According to LAK, ordered MnGa0.5Al0.5Sn (space group P4mm) (magnetic moments reversed on every other (110) plane) has a net moment of 0.0 μB per atom.

At the WC level, Ti6Co3Al7 (space group Pmm2) (under 10 GPa pressure) shows a net moment of 0.0 μB per atom.